| Formula | Case | Theory | Remark | log10 of the ratio of the uptake rate on Pt(111) to that on SiO₂ at 250 °C | log10 of the ratio of the uptake rate on Pt(111) to that on SiO₂ at 400 °C | log10 of the ratio of the uptake rate on Pt(111) to that on SiO₂ at 550 °C |
|---|---|---|---|---|---|---|
| clean Pt(111) vs. amorphous SiO₂ with 4.1 OH/nm² | initial uptake of MoCl5 after the inhibitor acetylacetone (enol) (100 Pa; a layer with a one-molecule gap in each cell wherever it stays), precursor at 10 Pa | transition-state theory on r2SCAN+rVV10 (no better than guessing on published processes) | this method missed its lab check on sticking probabilities; first steps on ideal surfaces, not a film's selectivity; one patch of a glass that a learned potential made; the slab has a lower form; this approach missed its lab check on selectivity; uptake on Pt(111) may be too high; uptake on SiO2 may be too low | 1.0 | 1.8 | 2.2 |